Pt$_2$Ge (P6$_3$/mmc), constrained to the Ni$_2$Ge lattice
functional: r2SCAN meta-GGA
near-Fermi-level density of states (DOS, window half-width ≈ 0.2 eV): 0.352 states/eV per atom

Si$_5$GeSn$_4$ (R3m)
functional: DFT (PBEsol)
near-Fermi-level density of states (DOS, window half-width ≈ 0.2 eV): 0.029 states/eV per atom

Ir$_3$CeB (Pm$\bar{3}$m), ε$_{biax}$ = -2.4% in the (001) plane
functional: r2SCAN meta-GGA
near-Fermi-level density of states (DOS, window half-width ≈ 0.2 eV): 1.049 states/eV per atom
spin polarization P close to the Fermi level: 73.96 %
maximum site-projected spin moment: 0.361 μ_B

InRh$_6$Ir (P4/mmm)
functional: DFT-LDA
remark: doubtful: the average over energy may be far from the value at the Fermi level itself, and can even change the other way
near-Fermi-level density of states (DOS, window half-width ≈ 0.2 eV): 0.910 states/eV per atom

CoTa$_2$ (I4/mcm), -3% strain applied along the [110] axis
functional: DFT (PBEsol)
remark: doubtful: the average over energy may be far from the value at the Fermi level itself, and can even change the other way
near-Fermi-level density of states (DOS, window half-width ≈ 0.2 eV): 0.808 states/eV per atom

BiNiAuAg (P3m1)
functional: HSE06 hybrid DFT
near-Fermi-level density of states (DOS, window half-width ≈ 0.2 eV): 0.366 states/eV per atom
⟨v$_F$⟩: 7.216 10⁵ m/s

B2 AlIr, +1% strain applied along the [110] axis
functional: HSE06 hybrid DFT
remark: doubtful
near-Fermi-level density of states (DOS, window half-width ≈ 0.2 eV): 0.156 states/eV per atom
⟨v$_F$⟩: 6.363 10⁵ m/s

In$_4$CuPd$_5$ (P4/mmm)
functional: DFT (PBEsol)
near-Fermi-level density of states (DOS, window half-width ≈ 0.2 eV): 0.367 states/eV per atom

ZrTa$_2$S$_2$Se$_4$ (P3m1)
functional: OFR2
near-Fermi-level density of states (DOS, window half-width ≈ 0.2 eV): 0.630 states/eV per atom

Au$_3$Sb (Pm$\bar{3}$m)
functional: DFT (PBEsol)
near-Fermi-level density of states (DOS, window half-width ≈ 0.2 eV): 0.308 states/eV per atom
⟨v$_F$⟩: 10.05 10⁵ m/s

SnNiPd$_6$ (P4/mmm)
functional: DFT (PBEsol)
near-Fermi-level density of states (DOS, window half-width ≈ 0.2 eV): 1.286 states/eV per atom

RhRbCs$_2$O$_6$ (Fm$\bar{3}$m), (001) biaxial strain, ε$_∥$ = +2%, ε$_⊥$ = 0
functional: DFT (PBEsol)
remark: doubtful: the average over energy may be far from the value at the Fermi level itself, and can even change the other way
near-Fermi-level density of states (DOS, window half-width ≈ 0.2 eV): 1.470 states/eV per atom

Ag3Sn5 (Pmmm)
functional: DFT (PBEsol)
remark: doubtful
near-Fermi-level density of states (DOS, window half-width ≈ 0.2 eV): 0.334 states/eV per atom

Cd$_3$Ru$_2$Y (P6/mmm)
functional: HISS
near-Fermi-level density of states (DOS, window half-width ≈ 0.2 eV): 0.715 states/eV per atom

WAs$_2$ (C2/m)
functional: vdW-DF
near-Fermi-level density of states (DOS, window half-width ≈ 0.2 eV): 0.397 states/eV per atom

Al$_3$Cu$_2$Ru (P$\bar{3}$m1)
functional: DFT (PBEsol)
near-Fermi-level density of states (DOS, window half-width ≈ 0.2 eV): 0.305 states/eV per atom
polycrystalline shear modulus in the Voigt-Reuss-Hill approximation: 67.09 GPa
aggregate Young's modulus Y (VRH): 176.7 GPa
C$_{11}$: 294.3 GPa
C$_{12}$: 113.7 GPa
C$_{13}$: 83.69 GPa

CrRh (Pmma), +3.6% shear strain between [010] and [001]
functional: OFR2
near-Fermi-level density of states (DOS, window half-width ≈ 0.2 eV): 1.028 states/eV per atom
⟨v$_F$⟩: 3.429 10⁵ m/s
total energy per atom referenced to zero strain: 5.830 meV atom⁻¹
shear stress τ: 4.116 GPa

A15 RhCr$_3$, [110]–[001] shear strain: +4.5%
functional: HISS
near-Fermi-level density of states (DOS, window half-width ≈ 0.2 eV): 0.667 states/eV per atom

CuPtCo$_3$ (R3m), 2.5 GPa
functional: TM
near-Fermi-level density of states (DOS, window half-width ≈ 0.2 eV): 0.799 states/eV per atom
spin polarization P close to the Fermi level: -61.29 %
maximum site-projected spin moment: 1.828 μ_B

V$_2$PtS$_6$ (C2/m), 6 GPa
functional: DFT-LDA
near-Fermi-level density of states (DOS, window half-width ≈ 0.2 eV): 0.216 states/eV per atom

Hf$_2$Ru$_2$C$_3$ (C2/m), constrained to the Cr$_2$Hf$_2$C$_3$ lattice
functional: DFT (PBEsol)
near-Fermi-level density of states (DOS, window half-width ≈ 0.2 eV): 0.519 states/eV per atom

PbZr$_2$P (P6$_3$/mmc)
functional: N12
near-Fermi-level density of states (DOS, window half-width ≈ 0.2 eV): 0.606 states/eV per atom

V2IrNi2Si4 (P3m1), +2% uniaxial strain along [0001]
functional: rMS-RPBEl
near-Fermi-level density of states (DOS, window half-width ≈ 0.2 eV): 0.427 states/eV per atom
spin polarization P close to the Fermi level: 37.54 %
maximum site-projected spin moment: 0.781 μ_B

PbTh (I4$_1$/amd)
functional: MVS
near-Fermi-level density of states (DOS, window half-width ≈ 0.2 eV): 0.713 states/eV per atom
⟨v$_F$⟩: 4.769 10⁵ m/s